* orthorhombic Fe6GaAl5 [Cmmm]: DFT-r2SCAN energy cost of the most favourable interchange of two atoms of different species 0.03 eV
* MnRuAs [P-62m]: DFT-r2SCAN energy cost of the most favourable interchange of two atoms of different species 0.99 eV
* monoclinic ScV3O9 [C2/c]: DFT-r2SCAN energy cost of the most favourable interchange of two atoms of different species 2.48 eV
* monoclinic As4Te5Se [Cm]: r²SCAN+rVV10 energy cost of the most favourable interchange of two atoms of different species 0.44 eV
* rhombohedral NaBiTe2 [R-3m]: r²SCAN+rVV10 energy cost of the most favourable interchange of two atoms of different species 0.82 eV
* cubic ScNi2Al [Fm-3m]: DFT-r2SCAN energy cost of the most favourable interchange of two atoms of different species 1.16 eV
* Ga2SiTe [I-42d]: r²SCAN+rVV10 energy cost of the most favourable interchange of two atoms of different species 0.66 eV
* monoclinic Nb5Mo5Si6 [Cm]: DFT-r2SCAN energy cost of the most favourable interchange of two atoms of different species -0.46 eV